Calculated properties

## [Si(C2H2O3)(OH)3]⁻(aq), trigonal bipyramidal, singlet, ligand bound by 1 alcohol O and 1 carboxyl O; ligand, in any protonation state: glycolate
B3LYP-D4/C-PCM with 12 explicit outer waters results
mean bond length from Si to the ligand's alcohol O: 1.702 Å
mean Si–O_carboxyl distance: 1.915 Å
average silicon–hydroxide bond distance: 1.681 Å
number of solute–H···OH₂ hydrogen bonds to the outer waters: 3
n_HB accepted from outer-shell waters: 6